Simulation summary

Crystal & System & Theory & Remark & Height h above the top non-H atom of the adsorbate-free slab [Å] \\
\hline
bare GaN(10-10) & Cl atom (bonded to Si, and to Ga of the surface; Cl-Si 2.48 Å, Cl-surface Ga 2.31 Å) of intact adsorbed Si2Cl6, coverage 1.01 per nm² & r2SCAN+rVV10 & partly dissociated, with a bond stretched by over 18%; at best metastable, as a reacted form is lower & 1.9 \\